Task: estimate the r2SCAN result for tetragonal Sc6NiRu (I4/mmm).
Answer: site-averaged Ni spin moment (incl. induced contributions) 0.73 μB

Task: estimate the r2SCAN result for tetragonal VSeI (I-4m2).
Answer: site-averaged V spin moment (incl. induced contributions) 1.99 μB

Task: estimate the r2SCAN result for cubic MnN (manganese mononitride) (F-43m) (remark: With all its spins parallel, the crystal lies 151 meV per spin above this order in r2SCAN, which is far more than in the model. So its spins don't follow the model, and none of these values can be relied on).
Answer: site-averaged Mn spin moment (incl. induced contributions) 3.16 μB

Q: What does r2SCAN give for orthorhombic Gd2HfO5 (Cmcm)?
A: The site-averaged Gd spin moment (incl. induced contributions) is 7 μB.